Calculated properties

We ran DFT-HSE06 on substitutional tellurium on the phosphorus site (Te_P) (site 2 of 3) in La2Pd3AuP4 (lanthanum palladium gold phosphide) (C222) (1 in 12) and found that its D(E) averaged from about 0.4 eV below to about 0.4 eV above EF is 0.294 states/eV per atom.
We ran DFT-HSE06 on the (100) surface of In6P5As (C2) (6.3 Å film) and found that its average nearest-neighbor distance is 2.539 Å, its separation of the film's two opposite outermost atomic planes is 4.616 Å and its minimum nearest-neighbour distance is 2.516 Å.